DFT results

cubic In3Th (space group Pm-3m, cubic), (100) facet, 2 In termination above ThIn; DFT-r2SCAN; work function 4.1 eV
Ho2Zn17 (space group R-3m), (0001) surface, ending in 3 Zn over 3 Zn and 3 Zn; DFT-r2SCAN; work function 4.5 eV
La5Ru2 (space group C2/c), (100) surface, ending in La over Ru; DFT-r2SCAN; work function 2.6 eV
TiW (space group Amm2), (001) surface, ending in Ti over 3 W; DFT-r2SCAN; work function 4.7 eV
tetragonal Co2HfSi2 (space group I4/mmm, tetragonal), (001) facet, Si termination above 2 Co; DFT-r2SCAN; work function 4.5 eV
tetragonal PRu2SiSr (space group I4mm, tetragonal), (103) facet, Ru termination above Si; DFT-r2SCAN; work function 3.7 eV
MgTi4N5 (space group Immm), (001) surface, ending in half a plane of MgN over TiN; DFT-r2SCAN; work function 2.7 eV
C15b Cu4MgSn, (111) facet, 3 Cu termination above Mg; DFT-r2SCAN; work function 4.9 eV
rhombohedral CaRh4Sc3 (space group R-3m, rhombohedral), (10-11) facet, Rh termination above Sc and Rh; DFT-r2SCAN; work function 3.6 eV
AsSe (space group P-3m1), (0001) surface, ending in Se over As, Se, As, Se and As; r²SCAN+rVV10; work function 4.7 eV
hexagonal B2Rh6Sn5 (space group P-62m, hexagonal), (11-20) facet, half a layer of Sn termination above Sn2B2; DFT-r2SCAN; work function 4.6 eV
cubic Ni2Sc (space group Fd-3m, cubic), (111) facet, half a layer of Sc termination above Ni; DFT-r2SCAN; work function 3.8 eV
monoclinic TaW (space group C2/m, monoclinic), (310) facet, TaW termination above TaW; DFT-r2SCAN; work function 4.8 eV
tetragonal CdGe2Y2 (space group P4/mbm, tetragonal), (110) facet, Ge termination above Y2Ge2; DFT-r2SCAN; work function 4.3 eV
monoclinic Cl2Ge3La3 (space group C2/m, monoclinic), (001) facet, Ge termination above Cl; r²SCAN+rVV10; work function 3.6 eV
Hf3Si (space group I4/mmm), (001) surface, ending in 2 Hf over HfSi; DFT-r2SCAN; work function 4.7 eV
Co6GaAl5 (space group Cmmm), (010) surface, ending in Co2Al2 over Co2Al2; DFT-r2SCAN; work function 4.8 eV
LaCr2Al20 (space group Fd-3m), (100) surface, ending in 2 Al over LaAl4; DFT-r2SCAN; work function 3.9 eV
tetragonal CuHf2Sb3 (space group P-4m2, tetragonal), (100) facet, half a layer of HfSb2 termination above HfCuSb; DFT-r2SCAN; work function 4.4 eV
NdPt2B (space group P6222), (10-11) surface, ending in half a plane of Nd over NdPt; DFT-r2SCAN; work function 2.8 eV
rhombohedral C3Hf4N (space group R-3m, rhombohedral), (10-11) facet, N termination above Hf; DFT-r2SCAN; work function 4.5 eV
orthorhombic CMg2Y4 (space group Cmmm, orthorhombic), (110) facet, half a layer of Y termination above Mg; DFT-r2SCAN; work function 3.1 eV
cubic ordered Zr0.75Ti0.25N (space group Pm-3m, cubic), (210) facet, ZrTiN2 termination above Zr2N2; DFT-r2SCAN; work function 2.8 eV
rhombohedral In2NTi2 (space group R-3m, rhombohedral), (0001) facet, In termination above Ti; DFT-r2SCAN; work function 4.0 eV